{"compound": "CuBeN", "space_group": "P21/c, no. 14", "method": "PBEsol", "average distance from the Cu site to its 11 nearest neighbors [Å]": 2.541}